{"compound": "amidine formation on Ru(10-15) via Me-amd(ad) + CH3OH(ad) → HMe-amd(ad) + CH3O(ad)", "system": "HMe-amd: N,N'-dimethylacetamidine, Me-amd: N,N'-dimethylacetamidinate", "method": "rev-vdW-DF2", "remark": "not checked against measurements", "energy of reaction with all species adsorbed separately [eV]": -0.42}
{"compound": "Si(111) with every top Si atom bearing a single H", "system": "etch step (*Si)SiF3 + H(g) → *Si• + SiHF3(g) (H• breaking the last Si-Si back bond), 1.15 nm² surface cell", "method": "RPBE//r²SCAN+rVV10", "remark": "not checked against measurements", "reaction energy from the separated reactants to the separated products [eV]": -1.39, "energy change from the separated reactants to the products as adsorbed, desorption not included [eV]": -1.30, "energy change on desorption of the gaseous product [eV]": -0.08}
{"compound": "non-crystalline SiO2 with 4.1 surface OH groups per square nanometer", "system": "reaction MoF6 → MoF5* + F* at a full inhibitor layer of (dimethylamino)trimethylsilane (bound by SiMe3(NMe2) + H* → SiC3H9* + C2H7N; 2.8 per nm²), less one molecule per cell,, 1.45 nm² supercell", "method": "rev-vdW-DF2//r²SCAN+rVV10", "remark": "not checked against measurements; one patch of a glass that a learned potential made; the slab has a lower form", "ΔE_rxn (separated reactants → adsorbed products) [eV]": -0.48}
{"compound": "reaction Mo(CH2CHCH)Cp(CO)2* → MoCp(CO)2* + CH2CHCH* on Mo(110)", "method": "optB88-vdW//rev-vdW-DF2", "remark": "this method puts whole depositions too far uphill", "energy of reaction with all species adsorbed separately [eV]": -0.56}